Simulation summary

When YPdGa2 intermetallic in Cmcm, orthorhombic is calculated with r2SCAN, the imaginary part of the dielectric constant due to interband transitions at 0.5 eV is 32, the imaginary part of the dielectric constant due to interband transitions at 0.75 eV is 25, the imaginary part of the dielectric constant due to interband transitions at 1 eV is 29, the imaginary part of the dielectric constant due to interband transitions at 1.25 eV is 31, the imaginary part of the dielectric constant due to interband transitions at 1.5 eV is 25 and the imaginary part of the dielectric constant due to interband transitions at 2 eV is 18.